Computed values

[transition-state theory on rev-vdW-DF2//r2SCAN+rVV10] clean (110) surface of tungsten, reaction Hf(NMe2)4 → C8H23HfN4* + H* (by C-H scission; Hf(NMe2)4 = tetrakis(dimethylamido)hafnium) at a full inhibitor layer of benzotriazole (bound by benzotriazole → C6H5N3*; 2.0 per nm²), supercell area 1.48 nm², p_gas = 10 Pa (remark: not checked against measurements; with estimated vibrations): log10 of the first-order rate constant for reaction of the adsorbed species, in s⁻¹, at 250 °C = 2.2
[rev-vdW-DF2] bare Mo(110), ordered monolayer of the phosphonic acid C6H6F9O3P (R-PO(OH)2 → RPO3H* + ½ H2, R = 1H,1H,2H,2H-perfluorohexyl), 2.38 molecules per nm², 1 per cell (remark: this kind of calculation missed its lab check): monolayer height, measured from the uncoated surface's highest atom to the molecules' highest atom with H omitted = 7.9 Å
[rev-vdW-DF2] RuO4 adsorbed on Ru(0001) precovered with 9.8 O per nm², 1.02 nm² cell (remark: this method missed its lab check on clean surfaces; an adsorbed state may be short-lived; it may split as it lands; a ligand has nearly left the adsorbed molecule; it binds differently on the clean surface): change in adsorption energy relative to the clean surface (positive = weaker binding) = 2.40 eV
[ωB97M-V//r2SCAN+rVV10] β-Si3N4(0001) with 6.0 NH2 and 6.0 NH per nm², reaction Hf-N-H* + Ti(NMe2)4 → Hf-N-Ti(NMe2)3* + HNMe2 (next cycle's ligand exchange; following N-H* + HfCl4 → N-HfCl3* + HCl and then N-HfCl3* + NH3 → N-HfCl2(NH2)* + HCl and then N-HfCl2(NH2)* + NH3 → N-HfCl(NH2)2* + HCl and then N-HfCl(NH2)2* + NH3 → N-Hf(NH2)3* + HCl; the grafted Hf is bonded to one N and two NH2 of the surface), 1.50 nm² cell (remark: not checked against measurements): adsorption energy before reaction (negative if bound) = -0.86 eV, E_rxn (separated products vs. separated reactants) = -0.45 eV, energy of reaction from isolated reactants to isolated products, at the best site identified = -0.83 eV, reaction energy excluding product desorption (separated reactants to adsorbed products) = -0.94 eV, desorption energy of the volatile product = 0.49 eV
[rev-vdW-DF2//r2SCAN+rVV10] hydroxylated anatase TiO₂(001), with 4.7 terminal OH per nm², etch step *Ti + *OH + HF(g) + NH3(g) → *Ti-F + H2O(g) + NH3(g) (HF turning OH into H2O, with NH3 as the proton's relay), 1.28 nm² surface cell (remark: not checked against measurements): reaction energy at infinite separation of both reactants and products = -0.37 eV, energy of reaction at the most favorable site found, from isolated reactants to desorbed products = -0.43 eV
[r2SCAN] HfO₂ in the polar orthorhombic Pca2_1 structure doped with Sn at 6.25% of cation sites and containing uncompensated O vacancies at 3.12% of O sites, zero stress, one Hf₃₀Sn₂O₆₂ SQS supercell, coherent switching, oxygen moving across the cation planes, Pbcm pathway (remark: not checked against measurements): ferroelectric switching barrier = 156.5 meV per formula unit, energy offset of the reversed-polarization state from the starting state, without dopant migration = 0.0 meV per formula unit, half of the polarisation reversal 2P_s along the c-axis = 68.4 μC/cm2
[r2SCAN] near-interfacial H_i defect in an a-Al₂O₃/a-InGaZnO₄ stack, on the a-InGaZnO₄ side, 1.7 Å from interface 1, bonds: 1 O at charge +1, 2 In at charge -1, Fermi level at the valence band maximum of a-InGaZnO₄, chemical potential from H₂ molecules (remark: one site in one model; its depth differs with its charge; not checked against measurements): formation energy, charge state -1 = 2.10 eV
[r2SCAN] quartz (silica) [P3₂21], yttrium substitutional on silicon, charge -1, atom: O with 1 Si at 1.57 Å and 1 Y at 2.09 Å, 2.1 Å from the defect: QTAIM atomic charge of O in the ground state = -1.53 e, defect-induced change in the Bader charge on oxygen = 0.09 e
[transition-state theory on HSE06-D3(BJ)//r2SCAN+rVV10 with a ωB97M-V cluster correction] Ge(100)-(2×1), with one Br on each dimer atom, etch step (*Ge)2(*GeBr)GeBr + Br2(g) → (*Ge)2GeBr2 + *GeBr2 (Br2 breaking the Ge-Ge dimer bond), 1.28 nm² cell (remark: r2SCAN+rVV10 missed its lab check on barriers; a lower path may exist): log10(r/s⁻¹) for barrier crossing per vacant site from the gas at 1 Torr and 25 °C = -7.6, log10(r/s⁻¹) for barrier crossing per vacant site from the gas at 1 Torr and 250 °C = -3.5, log10(r/s⁻¹) for barrier crossing per vacant site from the gas at 1 Torr and 600 °C = -1.1, log10 of the elementary-step rate constant in s⁻¹ from the adsorbed state at T = 25 °C = -0.4, log10 of the elementary-step rate constant in s⁻¹ from the adsorbed state at T = 250 °C = 5.0
[HSE06 on r2SCAN geometries] amorphous InGaZnO4 (cooled at 3 K/ps), O atom (bonded to 1 In and 2 Zn; 3.78 Å from the defect) at an O vacancy holding one H (charge -1; as H on metal; the missing O was bonded to 1 In and 2 Ga; nearest metals Ga at 1.6 Å, In at 1.6 Å, Ga at 2.2 Å, In at 3.1 Å and Ga at 3.6 Å) (remark: such values missed their lab check; a learned potential made the glass; metals trap two of the electrons, and in HSE06 such forms are almost never as stable as charge +1): ¹⁷O NMR quadrupolar coupling parameter C_Q = 1.74 MHz
[PBEsol + non-self-consistent spin-orbit coupling on rescaled r2SCAN geometries] intermetallic PtAl [P2₁3] (remark: not checked against measurements): area-normalized bulk ballistic conductance G_bal/A along [001] at 300 K = 0.198 ×10¹⁵ S/m²
[r2SCAN+rVV10//rev-vdW-DF2] cleavage of adsorbed Si₂Cl₆ into adsorbed SiCl₂SiCl₃ and one Cl adatom on the Si-terminated (021) face of TiSi₂ in the C49 structure (lattice constants ordered a < c < b) (remark: not checked against measurements): surface reaction energy ΔE, each adsorbate in its own cell = -1.30 eV
[transition-state theory on ωB97M-V//r2SCAN+rVV10] amorphous HfO2 with 6.7 OH per nm², reaction O-H* + Mo(C6H6)2 → O-Mo(C6H6)(C6H6·H)*, 1.19 nm² cell, gas at 10 Pa (remark: r2SCAN+rVV10 missed its lab check on sticking probabilities; a lower path may exist; one patch of a glass that a learned potential made; with estimated vibrations): log10 of the first-order rate constant for reaction of the adsorbed species, in s⁻¹, at 250 °C = -7.5
[r2SCAN] amorphous In-Zn oxide (In:Zn = 1:3), O atom (of a hydroxyl; neighbours Zn at 1.98 Å (which has 4 O), Zn at 2.09 Å (4 O), Zn at 2.13 Å (5 O); H at 1.026 Å; 1.03 Å from the defect) at interstitial H (charge +1; as a hydroxyl; nearest metals Zn at 2.3 Å, Zn at 2.3 Å, Zn at 2.5 Å, Zn at 2.5 Å and In at 2.6 Å) (remark: not checked against measurements; a learned potential made the glass; without the cell's charged background, about 0.2 eV higher per unit of positive charge; with the core hole its sign may differ): initial-state contribution to the O 1s binding energy shift from the average over O atoms in the defect-free film = 0.40 eV, initial-state chemical shift of the O 1s XPS binding energy from the same atom's defect-free value = 0.77 eV
[ωB97M(2)//PBE0-D3(BJ)] gas-phase reaction BCl2(NHMe) → BHCl2 + HN=CH2 (remark: not checked against measurements): enthalpy change of the reaction at 298 K = 243.2 kJ mol⁻¹
[HSE06] near-interfacial H_i defect in an a-Al₂O₃/a-In₃GaZn₂O₈ stack, depth of 2.8 Å in amorphous In₃GaZn₂O₈ from interface 1, 1 O neighbor(s) in charge state +1, 1 In and 1 Zn neighbor(s) in charge state -1 (remark: one site in one model; a metastable level; the glass itself may hold the carrier; this method missed its lab check): 0/-1 CTL referenced to the VBM of amorphous In₃GaZn₂O₈ = 1.26 eV, thermodynamic transition level (0/-1), energy below the conduction band minimum of amorphous In₃GaZn₂O₈ = 1.00 eV, 0/-1 CTL referenced to the VBM of amorphous Al₂O₃ = 1.11 eV, thermodynamic transition level (0/-1), energy below the conduction band minimum of amorphous Al₂O₃ = 4.33 eV
[r2SCAN] amorphous In-Ga-Zn oxide (In:Ga:Zn = 1:3:2), O atom (bonded to 1 In and 2 Ga; to 2 Ga and 1 Zn without the defect; 2.91 Å from the defect) at an O vacancy holding one H (charge +1; as H on metal; the missing O was bonded to 2 Ga and 1 Zn; nearest metals Ga at 2.0 Å, Ga at 2.0 Å, Zn at 2.9 Å, Ga at 3.2 Å and Ga at 3.3 Å) (remark: not checked against measurements; a learned potential made the glass; without the cell's charged background, about 0.2 eV higher per unit of positive charge; with the core hole its sign may differ): initial-state contribution to the O 1s binding energy shift from the average over O atoms in the defect-free film = 0.02 eV, initial-state chemical shift of the O 1s XPS binding energy from the same atom's defect-free value = 0.18 eV
[HSE06 ΔSCF on r2SCAN+rVV10 geometries] a-Al₂O₃ (7.2 F/nm²), O atom (bonded to C, and to Al of the surface) of intact adsorbed acetylacetone (enol), adsorbate coverage of 0.90 per nm² (remark: not checked against measurements; one small patch, and a learned potential made the glass; the surface is metastable, as it has a lower form): O 1s binding energy shift relative to O bonded to C in gas-phase acetylacetone = 1.36 eV
[RPBE//rev-vdW-DF2] reaction Rh(acac)(CO)2* → Rh(CO)2* + acac* on Rh(111) precovered with 10.2 Si per nm², 1.57 nm² cell, acac: acetylacetonate (remark: it binds differently on the clean surface): difference in gas-referenced transition-state energy between the covered and clean surfaces (covered − clean) = -1.50 eV
[PBE0-D3(BJ)//ωB97X-D3(BJ)] gas-phase dissociative electron attachment e⁻ + Al(O)Me → AlMe + O⁻ (remark: not checked against measurements): 0 K thermochemical threshold energy = 3.69 eV
[PBEsol] polar orthorhombic (Pca21) HfO2 with Nd on 18.8% of the cation sites and compensating vacancies on 4.69% of the O sites, stress-free, one quasi-random Hf26Nd6O61 cell, single domain, axis 1 the long one and 3 along the polarization as counted from fluorite (remark: not checked against measurements; the polar phase is strongly distorted): elastic stiffness constant C44 = 73 GPa, elastic stiffness constant C55 = 66 GPa, elastic stiffness constant C66 = 86 GPa
[LC-ωPBE-D3(BJ)/SMD//B3LYP-D4 with no outer waters] aqueous conversion of [Zn(C6H4O2)(OH)(H2O)]⁻ (distorted tetrahedral, singlet, ligand bound by 2 phenolic O) to [Zn(C6H4O2)(OH)]⁻ (trigonal planar, singlet, ligand bound by 2 phenolic O), balanced by liquid water; ligand, in any protonation state: catecholate (remark: not checked against measurements): standard Gibbs energy change at 25 °C = 9.1 kJ mol⁻¹
[PBE0-D3(BJ)//ωB97X-D3(BJ)] gaseous Mo(O)Me, name: methyloxomolybdenum (remark: not checked against measurements): vertical ionisation energy (VIE) = 7.77 eV, AIE = 7.57 eV, EA_v = 0.84 eV
[r2SCAN-D4//ωB97X-D3(BJ)] the gas-phase dissociative ionization e⁻ + TiCl4(NCMe) → TiCl4⁺ + MeCN + 2 e⁻, NCMe: acetonitrile (remark: not checked against measurements): 0 K thermochemical threshold energy = 11.50 eV